DFT results

product complex of the gas-phase ligand exchange MoH2Cp2 + TiCl4 → MoHCp2Cl + TiHCl3, S = 0 | ωB97X-D3(BJ) | scissile Mo–H bond distance: 3.15 Å | Mayer bond order of the Mo–H bond broken in the reaction: 0.00 | scissile Ti–Cl bond distance: 2.46 Å | Mayer bond order of the Ti–Cl bond broken in the reaction: 0.53 | r_Mo–Cl (bond formed during the reaction): 2.47 Å | MBO of the Mo–Cl bond that forms in the reaction: 0.67
gas-phase insertion MoHCp(CO)3 + SiCl2 → Mo(SiHCl2)Cp(CO)3 | ωB97X-D3(BJ) | separation in the product of the molybdenum and hydrogen atoms whose bond was cleaved: 3.46 Å | Mayer bond order of the broken Mo-H bond in the product: 0.00 | r_Mo–Si (new bond, product geometry): 2.49 Å | MBO of the newly formed Mo–Si bond in the product: 0.85 | r_Si–H (new bond, product geometry): 1.48 Å | MBO of the newly formed Si–H bond in the product: 0.95
product complex of the gas-phase abstraction MoH2(EtCp)2 + OH → MoH(EtCp)2 + H2O, doublet state | ωB97X-D3(BJ) | scissile Mo–H bond distance: 2.71 Å | Mayer bond order of the Mo–H bond broken in the reaction: 0.04 | r_O–H (bond formed during the reaction): 0.98 Å | MBO of the O–H bond that forms in the reaction: 0.96